Calculated properties

| Formula | Case | Method | Remark | Lowest segregation energy, referenced to a substitutional site in bulk TiSi$_2$ (negative values favour segregation) [eV] |
|---|---|---|---|---|
| Ni replacing Ti at the (131) twin boundary in C54-phase TiSi$_2$ | 1 solute atom per 0.73 nm², axes chosen with a < b < c | RPBE | not checked against measurements | -0.72 |